Compound; Symmetry; System; Theory; Remark; Result
adsorbed Ru atom on I-covered Ru(0001) (I coverage 5.9 nm⁻²); -; 1.02 nm² surface supercell; r2SCAN+rVV10//rev-vdW-DF2; the same calculation in rev-vdW-DF2 missed its lab check on clean surfaces; "formation energy with respect to Ru(s) 1.52 eV; ΔE_ads relative to the clean surface (positive = weaker adsorption) 0.15 eV"
gaseous GaF3(C2H4); -; name: (ethylene)trifluorogallium; ωB97X-D3(BJ); -; "Ga–F interatomic distance (central atom to ligand) 1.753 Å; Ga–C interatomic distance (central atom to ligand) 2.483 Å; smallest C2H4-Ga-F angle 96 degrees; largest C2H4-Ga-F angle 101 degrees; smallest F–Ga–F valence angle 117 deg; max. bond angle F-Ga-F 118 deg"
an extra Li atom in hydrogenated amorphous silicon carbonitride (SiCN:H) with 39% H; -; charge 0, mean over cells' lowest sites; HSE06 on r2SCAN geometries; "not checked against measurements; the glass is a bond-switching model; charge or spin leaves the guest in some cells; the glass settled further in some cells"; formation energy with μ_Li set to the energy of an isolated Li atom -1.18 eV
Al1 As4 In3; P-43m; interstitial carbon, chemically ordered alloy; DD-RSH-CAM; "a lower state may be missing; spin-orbit coupling matters here, and is left out; this method missed its lab check"; "(+/0) charge transition level above the VBM 0.82 eV; (+/0) charge transition level below the CBM 0.34 eV"
gaseous IrCl(CO)3; -; name: tricarbonylchloroiridium; ωB97M-V//ωB97X-D3(BJ); -; "C-centred 2p character of the orbital holding the additional electron in the structurally relaxed anion 55 %; O-centred 2p character of the orbital holding the additional electron in the structurally relaxed anion 22 %; Ir-centred 5d character of the orbital holding the additional electron in the structurally relaxed anion 8 %; weight of the relaxed anion's excess-electron orbital outside the span of the occupied free-atom shells 9 %; r_rms (added-electron orbital, anion at its optimized geometry) 2.3 Å"
gaseous AuI2; -; name: gold diiodide; CCSD(T)//ωB97X-D3(BJ); not checked against measurements; vertical ionisation energy (VIE) 8.80 eV
gaseous VI3; -; name: vanadium triiodide; ωB97M-V//ωB97X-D3(BJ); "not checked against measurements; unsure, as CCSD(T) disagrees; spin-contaminated"; vertical ionisation energy (VIE) 8.89 eV
interstitial H at the coincidence interface of NiAl(110) with Si-terminated 3C-SiC(111); -; 1 solute per 1.16 nm², 10:14 surface unit cell match, twist angle 10.9°, SiC strain 1.4% and -0.6%; PBEsol; "the same calculation in r2SCAN missed its lab check; an idealized interface, with no sites tried inside the SiC; includes a transfer of charge that parted faces wouldn't have"; Rice-Wang embrittlement energy per solute atom, signed negative for embrittlers and positive for cohesion enhancers, solute ending up on the SiC fracture surface -1.52 eV
gas-phase reaction Si(CH3)3(N(CH3)2) + Si(NH2)4 → Si(CH3)3(NH2) + Si(NH2)3(N(CH3)2); -; "second reactant: a molecular model of an amino group; surface modeled: silicon nitride"; ωB97X-D3(BJ); -; "ΔSTS (298 K, 1 bar, singlet, step 2 of 2, vs. separated reactants) -226.9 J/(mol K); zero-point part of the activation enthalpy with respect to the separated reactants in step 2 of the 2-step singlet mechanism 16.5 kJ/mol"
Hf0.5Zr0.5O2 in the tetragonal P42/nmc structure with Sc replacing 6.25% of the cations, charge-balanced by vacancies on 1.56% of the O sites; -; lattice-matched to the polar phase's (001) plane under 0% biaxial strain, own minimum-energy orientation, cation disorder from a single Hf15Zr15Sc2O63 SQS; LDA; the same calculation in r2SCAN+rVV10 missed its lab check; energy above the polar Pca2_1 film 30.3 meV per formula unit
wet-etch step in which HF in water breaks the Nb-O bond of the Nb2O5 cluster model NbO(OH)2-ONbO(OH)2; -; explicit solvation by 3 extra H2O, etchant conc. 1 M, alternate mechanism to the lowest found, via initial addition of the new ligand to the metal; PBE0-D3(BJ)/SMD//B3LYP-D4; "this method missed its lab check; rough, as a constrained structure stands in for a saddle; the metal has fewer neighbors than in many solids, so may react far more easily than its film; the metal may hold too few waters; ωB97M-V's barriers on metals are below measured ones; forms with a further bridge, which can be much lower, were left out"; Gibbs free energy barrier at 25 °C (largest rise from the reactants or any preceding minimum) 65.1 kJ/mol
NH-covered Mo(321); -; 1.11 nm² surface supercell; rev-vdW-DF2; -; "average formation energy per adsorbate at a coverage of 12.6 nm⁻², relative to gas-phase NH3 and H2 -1.08 eV; average formation energy per adsorbate at a coverage of 14.4 nm⁻², relative to gas-phase NH3 and H2 -1.01 eV; average formation energy per adsorbate at a coverage of 16.2 nm⁻², relative to gas-phase NH3 and H2 -0.95 eV"
B in place of one Ti atom 2.8 Å below the Si/Ti-terminated C54-TiSi2(131) surface; -; axes a < b < c, B relaxes off the site; RPBE on rescaled rev-vdW-DF2 geometries; "the same calculation in rev-vdW-DF2 missed its lab check on pure metals; a host atom moved far off its site; metastable, as the impurity lies lower away from the site"; substitution energy E_sub with BH3 gas minus 3/2 H2 as the B reservoir and solid Ti as the Ti reservoir 3.11 eV
beta-Si3N4; P63/m; antimony on the silicon site, charge 0, spin 1/2, about Cs symmetry, nucleus: Sb with 4 N at 1.99 to 2.03 Å, part of the defect and with the most spin; DD-PBE0 on HSE06 geometries; "this charge is never the stable one; the isotropic part lacks core polarization"; "¹²¹Sb Fermi contact hyperfine constant 9929 MHz; anisotropic HFCC A_dip(¹²¹Sb) (with A∥ = A_iso + 2A_dip) 133 MHz"
Al1 N1; P63mc; Ge on N's site at the I2 stacking fault on (0001), defect charge of -1; PBEsol on r2SCAN geometries; not checked against measurements; "dopant segregation energy at the site closest to the fault plane, taken from the side of the polar fault with the lower dopant energy, negative values meaning segregation is favored -0.011 eV; dopant segregation energy at the most favorable site near the fault, taken from the side of the polar fault with the lower dopant energy, negative values meaning segregation is favored -0.155 eV"
wurtzite Al0.67Sc0.33N with Zn on 2.08% of the cation sites and Si on 2.08% of the cation sites; -; stress-free, one quasi-random Al30Sc16SiZnN48 cell; PBEsol; -; "clamped static relative permittivity perpendicular to the c axis 10.05; c-axis static dielectric constant, strain-clamped 14.22"
near-interface oxygen vacancy in a-SiO2/a-InGaZnO4, structural model 2; -; 5.4 Å into the amorphous SiO2 from interface 1, total charge 0, reaction: Si-Si + HCl → Si-Cl + H-Si; r2SCAN + harmonic transition-state theory; "one path at one site in one model; may include a change elsewhere in the stack; only H's modes are counted; no tunnelling; not checked against measurements"; "kf,H/kf,D at 125 °C 1.8; kf,H/kf,D at 400 °C 1.6; hydrogen-to-deuterium isotope effect on the backward reaction rate at 125 °C 2.5; hydrogen-to-deuterium isotope effect on the backward reaction rate at 400 °C 1.8"
(110) surface of tungsten carrying 0.9 Cl per nm² on the terrace; -; etch step *WOCl + *Cl → WOCl2(g) (the W is an adatom, and takes Cl from the terrace), surface unit cell of 1.13 nm²; r2SCAN+rVV10; "not checked against measurements; the open-shell product is less sure"; "reaction energy to the separated products 6.39 eV; E_des of the gaseous product 5.29 eV; desorption energy of the gaseous product relative to its most stable adsorbed state found 5.47 eV"
SrTiO3 in the perovskite structure with 1 La and 1 Al substituting for Sr and Ti, respectively, per 4 f.u.; -; lowest arrangement found, (001) film clamped to the lattice of SrRuO3, space group P1, pseudocubic axes a ≤ b, single domain at 0 K and fixed strain; PBEsol; "the same calculation in r2SCAN+rVV10 missed its lab check; for one orientation of the dopants; the cell is polar, so this may be a frozen ferroelectric's response; omits the quantum motion that keeps real SrTiO3 non-polar"; "out-of-plane differential permittivity averaged over fields from −1 to +1 MV/cm 63.1; induced polarization along the film normal at E = 1 MV/cm (stiffer bias polarity) 5.41 μC/cm2; out-of-plane energy storage density at 1 MV/cm (stiffer polarity) 2.68 J/cm³"
amorphous In-Ga-Zn oxide (In:Ga:Zn = 4:2:3); -; O atom (bonded to 3 In and 1 Zn at 1.95 to 2.34 Å), defect-free, quenched sample 3; LAK on r2SCAN geometries; "such values missed their lab check; a learned potential made the glass"; ¹⁷O QCC (C_Q) 2.64 MHz
bare monoclinic ZrO2(-111) substrate; -; ordered monolayer of the thiol C12H10S (R-SH → RS* + H*, R = biphenyl-4-yl, H* on a surface anion), surface density 4.51 molecules per nm², 2 in each cell; optB88-vdW on rev-vdW-DF2 geometries; "not checked against measurements; protons moved, so the layer isn't quite the equation's product"; ΔE_rxn per molecule (vs uncoated surface + gas, negative if favourable) -1.93 eV
an isolated pair of neutral Ca and Hg atoms; -; lowest electronic state found, spin-unrestricted; scalar-relativistic LDA; unlike r2SCAN's; "number of unpaired electrons (nα − nβ) at r = 2.2 Å 0.00; number of unpaired electrons (nα − nβ) at r = 2.4 Å 0.00"
non-crystalline Ga2O3; -; "O atom (of a hydroxyl; neighbours Ga at 1.96 Å (which has 4 O), Ga at 2.15 Å (6 O), Ga at 2.25 Å (5 O); H at 0.979 Å; 0.98 Å from the defect) at interstitial H (charge +1; as a hydroxyl; nearest metals Ga at 2.5 Å, Ga at 2.7 Å, Ga at 2.8 Å, Ga at 2.8 Å and Ga at 2.8 Å)"; HSE06 on r2SCAN geometries; "such values missed their lab check; a learned potential made the glass"; "¹⁷O QCC (C_Q) -5.31 MHz; electric field gradient asymmetry parameter 0.51"
polar dissociation of an isolated LaCl3(PH3) molecule to LaCl2(PH3)⁺ and Cl⁻ by electron impact; -; -; ωB97M-V//ωB97X-D3(BJ); not checked against measurements; thermochemical onset at 0 K 7.22 eV
H/Si(111) surface, H-covered everywhere but the reaction site; -; reaction SnH4(g) → SnH3* + H* (dissociative adsorption) at two neighbouring top atoms (bare Si and bare Si), surface cell area 1.15 nm²; RPBE//r2SCAN+rVV10; not checked against measurements; energy change on going from the separated reactants to the product -2.31 eV
4-atom Ir cluster on the bare MgO(100) surface; -; most stable configuration found, no reaction with the surface; PBEsol; the same calculation in r2SCAN+rVV10 missed its lab check; "average adatom–adatom binding energy per atom of the cluster, isolated-adatom reference (positive = attractive) 2.65 eV; E_(N−1) + E1 − EN (adsorbed clusters and isolated adatom) 4.03 eV; formation energy per atom relative to the bulk metal 3.31 eV; per-atom atomization energy of the supported cluster, to free atoms and the bare surface 5.07 eV; ΔE of fission into supported clusters of size 2 and 2 4.97 eV"
rutile TiO2; -; (111) film strained 25% of the way to the lattice of IrO2, space group C2/m, the ideal rutile cell's axes a ≤ b; LDA; the same calculation in PBEsol on the r2SCAN+rVV10 structure missed its lab check; "electronic dielectric constant along a 7.48; relative permittivity at optical frequencies for E ∥ b 7.48; clamped-ion dielectric constant in the c direction 8.86"
gaseous TaH2Cl2; -; name: dichlorodihydridotantalum; ωB97M-V//ωB97X-D3(BJ); -; "energy change on structural relaxation of the cation after vertical ionization -0.28 eV; anion energy change on optimisation from the neutral molecule's geometry -0.29 eV"
4H-SiC; P63mc; N on C's site next to P on C's site, 4H polytype, charge 0, on the C site with 4 Si at 1.89 Å and the C site with 4 Si at 1.88 to 1.90 Å, atom: P with 4 Si at 2.15 to 2.29 Å, part of the defect; HSE06 ΔSCF on r2SCAN geometries; such values missed their lab check, which had only other elements; P 2p XPS chemical shift vs. P on the Si site (q = +1) -3.80 eV
reaction Ti(cyclo[CCHCHCHCH])Cl3* → TiCl3* + cyclo[CCHCHCHCH]* on Al-terminated γ-TiAl(110); -; -; harmonic transition-state theory on r2SCAN+rVV10//rev-vdW-DF2; "the same calculation in rev-vdW-DF2 missed its lab check on barriers; the slab's lower magnetic state isn't used"; "log10(kf/s⁻¹) at 200 °C 6.5; log10(kf/s⁻¹) at 300 °C 7.7; log10(kf/s⁻¹) at 400 °C 8.5"
amorphous TiO2 with 4.1 OH per nm²; -; "reaction HfCl4 → HfCl4* (between the inhibitors) at a full inhibitor layer of trimethoxy(propyl)silane (bound by Si(nPr)(OMe)3 + H* → SiC5H13O2* + CH4O; 2.0 per nm²), 1.46 nm² cell"; optB88-vdW//r2SCAN+rVV10; "not checked against measurements; one patch of a glass that a learned potential made; the top may be a constrained point on the way into the layer"; "saddle-point energy relative to the isolated reactants -0.59 eV; activation barrier from the adsorbed state 0.86 eV"
single gas-phase pair of neutral Ni and Os atoms; -; lowest-energy electronic solution found, head-on encounter, energy as ECM; scalar-relativistic MP2; "not checked against measurements; lacks spin-orbit coupling, which matters here; far from CCSD(T), as second order isn't enough"; minimum internuclear distance at a collision energy of 10 eV 1.464 Å